First-principles data

Crystal; System; Functional; Remark; Cross section at the 1st of 5 maxima in the O K-edge NEXAFS spectrum [Mb]; Absolute height of the 2nd of 5 peaks in the oxygen K-edge absorption spectrum [Mb]; σ_abs at the 3rd of 5 O K-edge peaks [Mb]; Oxygen K-edge X-ray absorption cross section at peak 4 of 5 [Mb]; Oxygen K-edge X-ray absorption cross section at peak 5 of 5 [Mb]
low-density a-InGaZnO₄ (ρ = 5.53 g/cm³); O atom (neighbours In at 2.01 Å (which has 5 O), In at 2.08 Å (5 O), In at 2.59 Å (6 O)), defect-free, quenched sample 4, 1 eV broadening, energy scale calibrated to ZnO's measured peak; LAK with a full core hole on r2SCAN geometries; "not checked against measurements; a learned potential made the glass"; 0.87; 0.56; 0.64; 0.43; 0.42